compound, space group, theory, result
Sr2CoCuN, "P4/mmm, No. 123", r2SCAN meta-GGA, states at the Fermi level per eV per atom of its element (Sr 4d) 0.56; states at the Fermi level per eV per atom of its element (Co 3d) 0.51; states at the Fermi level per eV per atom of its element (Cu 3d) 0.040; states at the Fermi level per eV per atom of its element (N 2p) 0.086
Sr3Pd6As4P2, "Immm, No. 71", r2SCAN meta-GGA, "electrons per atom (filled shells, P 3p) 3.7; band centre from the Fermi level (filled shells, P 3p) -4.56 eV"
Cs2PbIBrCl2, "I4mm, No. 107", r2SCAN+rVV10, mean electron effective mass 0.41 m_e
Ca5Al2Sb, "I4/mcm, No. 140", r2SCAN meta-GGA, elastic constant (C11) 61.9 GPa; elastic constant (C12) 18.2 GPa; elastic constant (C13) 25.5 GPa; elastic constant (C33) 37.8 GPa; elastic constant (C44) 25.8 GPa; elastic constant (C66) 27.5 GPa